{"compound": "Ge3Si5", "space_group": "Amm2", "system": "-1% biaxial strain in the (100) plane", "method": "Tersoff (force field)", "atomic volume [Å³/atom]": 20.7}
{"compound": "tetragonal ordered Hf0.5Ti0.5CuGe", "space_group": "I4mm, tetragonal", "system": "+2.4% biaxial strain in the (110) plane", "method": "PBEsol", "atomic volume [Å³/atom]": 15.5}